Computed values

formula, case, method, "distance from the Ar atom to its nearest neighbour, Se (charge 0) [Å]"
2H-molybdenum diselenide, argon interstitial defect, DD-RSH-CAM, 2.77